Calculated properties

compound	case	theory	remark	energy relative to AbA BcB stacking [meV per unit cell]	interlayer spacing between the facing atomic planes [Å]	electrostatic potential step (vacuum above minus below) [mV]
bilayer of H-WSeTe (Se-W-Te from the bottom) with its upper layer shifted 1/6 of the cell's long diagonal from AbA AbA stacking	sites lettered from the bottom, anions in capitals, AbA BcB is at 1/3	r²SCAN+rVV10	not checked against measurements	49.80	3.780	1390.6